When the (0001) surface of CdAlO2 in R-3m is calculated with r2SCAN+U, the WF is 4.82 eV.
We ran r2SCAN+rVV10 on Th5Ag2Sb(102) surface in I4/mcm and found that its WF is 3.36 eV.
We ran DFT-r2SCAN on the (0001) surface of Rh2PtSn in R-3m and found that its WF is 5.12 eV.
When Sc4Al2N3(01-12) surface in P-3m1 is calculated with DFT-r2SCAN, the WF is 2.68 eV.
We ran DFT-PBEsol on Ni2Ga2Al(01-11) surface in P-3m1 (spin-paired calculation) and found that its WF is 4.50 eV.
We ran r2SCAN+rVV10 on Er6Pd2Pt(10-10) surface in P-62m and found that its WF is 3.03 eV.
We ran DFT-r2SCAN on the (001) surface of KIrPtSi2 in I-4m2 and found that its WF is 1.85 eV.
When Mg6Zr2C(0001) surface in R-3m is calculated with DFT-r2SCAN, the WF is 3.90 eV.
We ran DFT-r2SCAN on ordered HfRu2Sn0.5Si0.5(111) surface in P4/mmm and found that its WF is 3.75 eV.
We ran r2SCAN+rVV10 on the (110) surface of NbTe4 in P4/mcc and found that its WF is 4.00 eV.
When the (0001) surface of CoAl3 in P63/mmc (no spin) is calculated with DFT-r2SCAN, the WF is 3.65 eV.
When Li4Sc3Zr7Co8Cu3Sn6Sb4(010) surface in Cm (spin-paired calculation) is calculated with DFT-r2SCAN, the WF is 3.58 eV.